Computed values

With DFT (r2SCAN), we obtain for the (010) surface of Fe3Co2 (Fmmm) (3.9 Å film) an E_vac − EF of 4.85 eV.
Calculations on a (10-10)-oriented C14 Os2Y surface (P6_3/mmc) (9.1 Å thick film) with DFT-PBEsol yield an E_vac − EF of 3.22 eV.
With DFT-PBE, we obtain for a (001) slab of tungsten digermanide (WGe2) (I4/mmm) (16.4 Å thick film) an E_vac − EF of 4.49 eV.
Calculations on a (100) slab of ruthenium nickel germanide RuNiGe2 (P2_1) (14.3 Å thick film) with DFT-PBE yield an E_vac − EF of 4.40 eV.
Calculations on a (001) slab of germanium antimonide (GeSb) (Fm-3m) (8.6 Å thick film) with MS2 yield an E_vac − EF of 4.43 eV.
Calculations on the (010) surface of FeSb2 (Pnnm) (9.6 Å film) with DFT-PBEsol (remark: doubtful) yield an E_vac − EF of 4.67 eV.
With optB88-vdW, we obtain for a (001)-oriented slab of aluminum arsenide (AlAs) (thickness ~8 Å, Sb replacing the outermost Al atoms) an E_vac − EF of 4.70 eV.
With DFT (r2SCAN), we obtain for the (010) surface of Ti6C5N (C2/m) (13.5 Å film) an E_vac − EF of 3.96 eV.
With rev-vdW-DF2, we obtain for a (11-20) slab of calcium digermanide (CaGe2) (P-3m1) (18.3 Å thick film) (remark: doubtful: the k-mesh, or the interpolation on it, may be too coarse) an E_vac − EF of 4.13 eV.
Calculations on a (100) slab of Pd-Ni compound Pd2Ni5 (C2/m) (8.3 Å thick film) with revPBE yield an E_vac − EF of 4.45 eV.
Calculations on the (100) surface of T′-La2CuO4 (I4/mmm) (5.9 Å film) with DFT-PBEsol yield an E_vac − EF of 4.33 eV.
With DFT-PBE, we obtain for a (100) slab of lanthanum nickel silicide LaNi2Si2 (I4/mmm) (6.1 Å thick film) an E_vac − EF of 3.69 eV.